Computed values

Na<sub>3</sub>PSe<sub>4</sub> (I-43m), lattice parameters set to Na<sub>3</sub>SbSe<sub>4</sub> values by LDA (remark: without LO-TO splitting) -> highest-frequency Γ mode without LO–TO splitting 398 cm⁻¹